Computed values

| Crystal | System | Functional | Remark | Result |
|---|---|---|---|---|
| α-cristobalite SiO₂(101) with 4.9 single Si-OH groups per nm² | reaction OH* + CF3COOH → O2CCF3* + H2O (surface group's replacement), 1.63 nm² surface cell | HSE06-D3(BJ)//r²SCAN+rVV10 | not checked against measurements | adsorption energy before reaction (negative if bound) -0.86 eV; reaction energy (from the separated reactants to the separated products) 0.05 eV; reaction energy (from the separated reactants to the separated products, at the best site found) 0.00 eV; reaction energy (from the separated reactants to the adsorbed products, before desorption) -0.43 eV; desorption energy of the gaseous product 0.48 eV |
| clean Si(001)-2×1, strained by −1.5% in its plane | reaction Ge2H6(g) → GeH3* + GeH3* (dissociative adsorption; the two halves go to facing atoms of two dimer rows) at whichever two nearby dimer atoms give the lowest path (bare Si and bare Si), 2.29 nm² cell | HSE06-D3(BJ)//r²SCAN+rVV10 | not checked against measurements | adsorption energy before reaction (negative if bound) -0.88 eV; reaction energy (from the separated reactants to the product, at the best site found) -2.73 eV |